Computed values

formula  symmetry  theory  result
Yb7Al5Ge8  C2/m  r2SCAN  mean Bader basin volume (Yb) 16.7 Å³; mean Bader basin volume (Al) 12.6 Å³; mean Bader basin volume (Ge) 30.2 Å³
orthorhombic Pd5 Ti3  Ibam, orthorhombic  r2SCAN  mean Bader basin volume (Ti) 9.8 Å³; mean Bader basin volume (Pd) 18.5 Å³
tetragonal Ag1 Fe2 Pd9  P4/mmm, tetragonal  r2SCAN  mean Bader basin volume (Fe) 10.7 Å³; mean Bader basin volume (Pd) 15.6 Å³; mean Bader basin volume (Ag) 15.1 Å³
C7H4N4O3Zn  P21/c  r2SCAN+rVV10  mean Bader basin volume (Zn) 11.3 Å³; mean Bader basin volume (C) 6.9 Å³; mean Bader basin volume (O) 16.5 Å³; mean Bader basin volume (N) 13.5 Å³; mean Bader basin volume (H) 5.6 Å³
orthorhombic Ca8 P5  Amm2, orthorhombic  r2SCAN+rVV10  mean Bader basin volume (Ca) 15.3 Å³; mean Bader basin volume (P) 41.1 Å³
cubic La6 Mg4 Pd13  Im-3m, cubic  r2SCAN  mean Bader basin volume (La) 22.1 Å³; mean Bader basin volume (Mg) 8.2 Å³; mean Bader basin volume (Pd) 24.0 Å³
hexagonal Ni1 Ta1 Zn1  P-62m, hexagonal  r2SCAN  mean Bader basin volume (Ta) 14.5 Å³; mean Bader basin volume (Ni) 13.6 Å³; mean Bader basin volume (Zn) 12.9 Å³
monoclinic C11H11NO2  P21, monoclinic  r2SCAN+rVV10  mean Bader basin volume (C) 9.2 Å³; mean Bader basin volume (H) 6.0 Å³; mean Bader basin volume (O) 18.4 Å³; mean Bader basin volume (N) 14.6 Å³
Fr2PbF4  I4/mmm  r2SCAN  mean Bader basin volume (Fr) 41.9 Å³; mean Bader basin volume (Pb) 20.6 Å³; mean Bader basin volume (F) 17.9 Å³
triclinic Ga2 In2 Mg3  P-1, triclinic  r2SCAN  mean Bader basin volume (Mg) 8.4 Å³; mean Bader basin volume (In) 35.3 Å³; mean Bader basin volume (Ga) 27.8 Å³
orthorhombic Hf3 Ni2 Zr1  Cmcm, orthorhombic  r2SCAN  mean Bader basin volume (Hf) 18.0 Å³; mean Bader basin volume (Zr) 17.6 Å³; mean Bader basin volume (Ni) 17.8 Å³
monoclinic Cu1 O9 Sb2 Sr3  C2/m, monoclinic  r2SCAN+U  mean Bader basin volume (Sr) 16.2 Å³; mean Bader basin volume (Cu) 8.4 Å³; mean Bader basin volume (Sb) 8.6 Å³; mean Bader basin volume (O) 13.1 Å³